WC gives a neutral interstitial Cu atom in Sn₅Ge₇ (P3m1) (36-atom cell, Sn-rich) (remark: doubtful: it includes the strain energy of another functional's geometry) an E_form of 0.83 eV. r²SCAN gives a neutral native O interstitial in SrMg₂Ti₂O₇ (Imm2) (24-atom cell, from the pure elements) an E_form of 1.44 eV. GGA-PBEsol gives a neutral vacancy on the N sublattice (next to 3 Al and 1 In) in ScInAl₂N₄ (P3m1) (32-atom cell, from the pure elements) an E_form of 4.22 eV. HSE predicts that a neutral Mg antisite on the Rh site in MgRh₃Zn₂O₈ (R3̄m) (28-atom cell, from the pure elements) (remark: doubtful: it includes the strain energy of another functional's geometry) has an E_form of -2.31 eV.